Calculated properties

We ran GGA-PBE on a (110)-oriented slab of intermetallic PbBi (about 12 Å thick ({100} on the underlying cubic axes), with Zn for the outermost Pb) (remark: doubtful) and found that its density of states N(E) averaged over approximately EF ± 0.2 eV is 0.567 states/eV per atom.
When the intermetallic Ni2In3 (10-10) surface (space group P-3m1) (7.5 Å film) is calculated with GGA-PBEsol, the density of states N(E) averaged over approximately EF ± 0.2 eV is 0.495 states/eV per atom.